Computed values

At the ωB97M-V//ωB97X-D3(BJ) level, the gas-phase dissociative electron attachment e⁻ + BCpCl2 → BCpCl + Cl⁻ (remark: not checked against measurements) shows a 0 K thermochemical threshold energy of 1.42 eV.